{"formula": "a-In–Ga–Zn–O with cation ratio In:Ga:Zn = 3:2:1", "case": "In atom (bonded to 6 O at 2.04 to 2.44 Å), defect-free quenched configuration #7", "xc": "HSE06 on r²SCAN geometries", "remark": "such values missed their lab check, which had only other elements; a learned potential made the glass", "quadrupole coupling C_Q of ¹¹⁵In [MHz]": -343}
{"formula": "a-In–Ga–Zn–O with cation ratio In:Ga:Zn = 2:1:2", "case": "In atom (with a share of the trapped electrons; neighbours O at 2.23, 2.25, 2.25, 2.27 and 2.35 Å; nearest metal Zn at 2.96 Å; 1.68 Å from the defect) at an O vacancy (charge 0; the missing O was bonded to 2 In and 1 Zn; nearest metals In at 1.7 Å, In at 1.9 Å, Zn at 2.0 Å, Zn at 2.9 Å and Ga at 3.6 Å)", "xc": "LAK on r²SCAN geometries", "remark": "such values missed their lab check, which had only other elements; a learned potential made the glass", "quadrupole coupling C_Q of ¹¹⁵In [MHz]": -120, "field-gradient asymmetry η": 0.58}
{"formula": "a-In–Ga–Zn–O with cation ratio In:Ga:Zn = 2:3:1", "case": "In atom (with a share of the trapped electrons; neighbours O at 2.17, 2.18, 2.19 and 2.20 Å; nearest metal Ga at 2.63 Å; 1.56 Å from the defect) at an O vacancy (charge 0; the missing O was bonded to 1 In, 2 Ga and 1 Zn; nearest metals In at 1.6 Å, Ga at 1.7 Å, Ga at 2.3 Å, Zn at 2.8 Å and Ga at 3.4 Å)", "xc": "r2SCAN", "remark": "such values missed their lab check, which had only other elements; a learned potential made the glass; the sign means little, as η is near 1", "quadrupole coupling C_Q of ¹¹⁵In [MHz]": 205, "field-gradient asymmetry η": 0.97}
{"formula": "a-In–Ga–Zn–O with cation ratio In:Ga:Zn = 3:1:1", "case": "In atom (bonded to 5 O; 3.74 Å from the defect) at an O vacancy holding two H (charge +2; as one H on metal and a hydroxyl; the missing O was bonded to 3 In and 1 Zn; nearest metals In at 2.1 Å, In at 2.2 Å, Zn at 2.7 Å, In at 2.7 Å and Zn at 2.9 Å)", "xc": "HSE06 on r²SCAN geometries", "remark": "such values missed their lab check, which had only other elements; a learned potential made the glass", "quadrupole coupling C_Q of ¹¹⁵In [MHz]": -239}